{"compound": "Sb4O2S2TeSe", "space_group": "Cm, no. 8", "method": "HSE06+D3(BJ)", "calculated band-gap energy [eV]": 1.25}
{"compound": "chalcopyrite ZnSiP2", "space_group": "I-42d", "system": "at 2.5 GPa", "method": "WC", "calculated band-gap energy [eV]": 1.11, "experimental value": "ZnSiP2 (chalcopyrite, I-42d) at ambient pressure: band gap = 2.1 eV"}
{"compound": "In2Ga2As3Sb", "space_group": "P3m1, no. 156", "system": "under 2 GPa", "method": "DFT (r2SCAN)", "calculated band-gap energy [eV]": 0.00}
{"compound": "Ba2AlTaO6", "space_group": "Fm-3m", "system": "on the lattice of Sr2AlTaO6", "method": "DFT (LDA)", "calculated band-gap energy [eV]": 3.65}
{"compound": "Ti2RhC", "space_group": "P63/mmc, no. 194", "system": "with the lattice vectors of V2RhC", "method": "DFT-PBEsol", "calculated band-gap energy [eV]": 0.00}
{"compound": "SrZn3O4", "space_group": "Pm-3m, no. 221", "method": "AM05", "calculated band-gap energy [eV]": 0.00}
{"compound": "Cu2CdSiS2Se2", "space_group": "Fmm2, no. 42", "method": "hybrid DFT (HSE06)", "calculated band-gap energy [eV]": 1.89}
{"compound": "LuNi2Si2", "space_group": "I4/mmm, no. 139", "system": "[100] axis strained uniaxially by -1%", "method": "HSE03+SOC", "calculated band-gap energy [eV]": 0.00}
{"compound": "VRuCoSi3", "space_group": "R3m, no. 160", "system": "ε_biax = +1% in the (0001) plane", "method": "hybrid DFT (HSE06)", "calculated band-gap energy [eV]": 0.00}
{"compound": "Mg3Au4Zn", "space_group": "P4/mmm, no. 123", "method": "hybrid DFT (HSE06)", "calculated band-gap energy [eV]": 0.00}
{"compound": "HfZr3Pd2", "space_group": "P4mm, no. 99", "method": "MS-B86bl", "calculated band-gap energy [eV]": 0.00}
{"compound": "KSrHgBi", "space_group": "F-43m, no. 216", "method": "DD-PBE0", "calculated band-gap energy [eV]": 0.90}
{"compound": "Cu2HgTe2", "space_group": "Pmmn, no. 59", "method": "DFT (r2SCAN)", "calculated band-gap energy [eV]": 0.00}
{"compound": "Na2MgSnBr6", "space_group": "R3", "method": "hybrid DFT (HSE06)", "calculated band-gap energy [eV]": 3.86}
{"compound": "HfIr2Zn", "space_group": "Fm-3m, no. 225", "method": "HISS", "calculated band-gap energy [eV]": 0.00}
{"compound": "CuZn2Ga", "space_group": "P63/mmc, no. 194", "method": "DFT-PBEsol", "calculated band-gap energy [eV]": 0.00}
{"compound": "Mo2RhCo", "space_group": "Pmmm, no. 47", "system": "ε = +3.6% along [001], all other strain components zero", "method": "DFT (r2SCAN)", "calculated band-gap energy [eV]": 0.00}
{"compound": "Ca2SnGeS4", "space_group": "P2/m, no. 10", "system": "with the lattice vectors of Ca2SnGeSe4", "method": "hybrid DFT (HSE06)", "calculated band-gap energy [eV]": 1.91}
{"compound": "Ca4N2ClI", "space_group": "P-6m2, no. 187", "system": "ε = -3% along [11-20], all other strain components zero", "method": "evGW@r²SCAN", "calculated band-gap energy [eV]": 4.17}
{"compound": "TaRhIr2", "space_group": "P4/mmm, no. 123", "method": "hybrid DFT (HSE06)", "calculated band-gap energy [eV]": 0.00}
{"compound": "chalcopyrite ZnGeAs2", "space_group": "I-42d", "system": "-3% uniaxial strain along [100]", "method": "GLLB-SC", "calculated band-gap energy [eV]": 0.38, "experimental value": "unstrained ZnGeAs2 (chalcopyrite, I-42d): band gap = 1.15 eV (at Γ)"}
{"compound": "Ta2Pd", "space_group": "P4/nmm, no. 129", "method": "hybrid DFT (HSE06)", "calculated band-gap energy [eV]": 0.00}
{"compound": "Pt4Hg", "space_group": "R-3m, no. 166", "method": "WC", "calculated band-gap energy [eV]": 0.00}
{"compound": "NbVC", "space_group": "I-42d, no. 122", "method": "hybrid DFT (HSE06)", "calculated band-gap energy [eV]": 0.00}
{"compound": "ZrTi2InC", "space_group": "P4/mmm, no. 123", "method": "hybrid DFT (HSE06)", "calculated band-gap energy [eV]": 0.00}
{"compound": "Cs2SiAs2", "space_group": "Ibam", "method": "hybrid DFT (HSE06)", "calculated band-gap energy [eV]": 1.79}
{"compound": "ZnCdP4", "space_group": "Pc", "system": "+3% shear strain between [010] and [001]", "method": "hybrid DFT (HSE06)", "calculated band-gap energy [eV]": 2.13}
{"compound": "Pb3Sn2Se5", "space_group": "Immm", "system": "on the lattice of Pb3Sn2S5", "method": "MVS", "calculated band-gap energy [eV]": 0.00}
{"compound": "Nb2AsP", "space_group": "Pc, no. 7", "system": "shear strain of +3.6% between the [100] and [010] directions", "method": "DFT-PBEsol", "calculated band-gap energy [eV]": 0.00}
{"compound": "Na5H4F", "space_group": "R-3m, no. 166", "method": "DFT (r2SCAN)", "calculated band-gap energy [eV]": 4.23}
{"compound": "wurtzite boron nitride", "system": "shear strain of +3.38% between the [1-100] and [11-20] directions", "method": "hybrid DFT (HSE06)", "calculated band-gap energy [eV]": 6.38, "experimental value": "unstrained BN (phase not stated): band gap = 6.0 eV"}
{"compound": "Hf3NbCN3", "space_group": "Pm-3m", "method": "SOGGA", "calculated band-gap energy [eV]": 0.00}